At the r²SCAN level, chromium monogermanide (CrGe) [#38] shows a Cr 3d orbital occupancy per atom of 5.1, an occupied Cr 3d band centre relative to EF of -2.22 eV, a Ge 4s orbital occupancy per atom of 1.4, an occupied Ge 4s band centre relative to EF of -8.86 eV, a Ge 4p orbital occupancy per atom of 2.8 and an occupied Ge 4p band centre relative to EF of -3.18 eV.

At the r²SCAN level, ZnCo4V3 [#123] shows a V 3d orbital occupancy per atom of 4.0, an occupied V 3d band centre relative to EF of -2.16 eV, a Co 3d orbital occupancy per atom of 7.8, an occupied Co 3d band centre relative to EF of -2.41 eV, a Zn 3d orbital occupancy per atom of 9.9 and an occupied Zn 3d band centre relative to EF of -7.18 eV.

At the r²SCAN level, ScCuBi2 [P4/nmm] shows a Bi 6p orbital occupancy per atom of 3.6 and an occupied Bi 6p band centre relative to EF of -3.35 eV.

According to r²SCAN, Gd2CoGe2 [C2/m] has a Ge 4s orbital occupancy per atom of 1.4, an occupied Ge 4s band centre relative to EF of -8.75 eV, a Ge 4p orbital occupancy per atom of 3.0 and an occupied Ge 4p band centre relative to EF of -2.66 eV.